DFT results

Compound & Space group & Theory & Result \\
\hline
Ni3Zn5 & P4/mmm & r²SCAN & E_f -0.2 eV/atom \\
Sc2MoN4 & No. 227 & HSE & computed minimum vertical gap between the valence and conduction bands 1.69 eV \\
Tl3InMo2O8 & P1 & r2SCAN+rVV10 & magnetization M 0.0 μ_B/atom \\
ScSBr & No. 63 & r²SCAN & V/N 29 Å^3/atom \\
NaBSe3 & No. 9 & r2SCAN+rVV10 & magnetization M 0.0 μ_B/atom \\
Li3CuZn2Te3Se & No. 36 & HSE & computed electronic band gap 1.8 eV \\
Li4Mg4Si3 & Immm & r²SCAN & computed minimum vertical gap between the valence and conduction bands 0.28 eV \\
ThRu2SiC & No. 63 & r²SCAN & integrated solar absorptance A_sol of an optically flat surface 47 %; plasmonic quality factor −ε_1/ε_2 at 532 nm 0.00; spectral reflectance at 532 nm 49 %; visible light transmittance of a film 10 nm thick 23 %; variation of reflectance R with polarisation at 532 nm 11 points; middle principal plasma frequency normalised by the highest 0.71 \\